orthorhombic HfMoTi2N4 in Pmmm / PET-MAD-S 1.6 (machine-learned potential) / average volume per atom 10.2 Å³/atom
ZrWAg in P4/nmm / PET-OMAD-S (machine-learned potential) / incompressibility 148 GPa
tetragonal TiTa2Cr in P4/mmm / r²SCAN / average volume per atom 16.1 Å³/atom
Hf2WAg in P4/mmm / r²SCAN / DOS within ~0.2 eV of EF 0.745 states/eV per atom / average vF 4.287 10⁵ m/s / direction-averaged Drude plasma frequency 4.703 eV / ab-plane unscreened plasma frequency 4.667 eV / c-axis Drude plasma frequency 4.775 eV / orientationally averaged ρλ figure of merit 11.21 10⁻¹⁶ Ω m²
cubic NiPd2Zn in Fm-3m / LAK / average volume per atom 14.4 Å³/atom
orthorhombic Ba2HfZrAu4Ga4 in Imm2 / r2SCAN+SOC (remark: doubtful: it includes the strain energy of another functional's geometry) / enthalpy of formation -0.72 eV per atom
CaCdO2 in P3121 / r2SCAN+rVV10 / average volume per atom 16.0 Å³/atom
WNi4 in I4/m / vdW-DF3-opt1 / calculated band gap 0.00 eV
InAl2GaP2Sb2 in Pm / r²SCAN / harmonic mean of the directional hole effective masses 0.231 m₀
tetragonal LaScNb2O8 in I-4 / r²SCAN (remark: doubtful) / CBM effective mass 2.21 m₀
ZrTi2CuN in P4/mmm / HSE / average volume per atom 14.5 Å³/atom
tetragonal RbCl2F in P4/mmm, -0.5% uniaxial strain along [100] / PET-MAD-S 1.6 (machine-learned potential) (remark: without LO-TO splitting) / maximum zone-center phonon frequency (no LO-TO splitting) 470 cm-1
orthorhombic NbZr3C2N2 in Cmmm / PET-OMAD-S (machine-learned potential) / lowest optical phonon frequency at Γ (imaginary shown as negative) 147.7 cm-1
rhombohedral In3GaSe2S2 in R3m, at 3 GPa / HSE06+D3(BJ) / lowest optical phonon frequency at Γ (imaginary shown as negative) 33.48 cm-1
rhombohedral Ga5N2P3 in R3m / PET-MAD-S 1.6 (machine-learned potential) (remark: without LO-TO splitting) / maximum zone-center phonon frequency (no LO-TO splitting) 644 cm-1
tetragonal CsRbCa2As2 in P4mm / GGA-PBEsol / calculated minimum direct energy gap 1.556 eV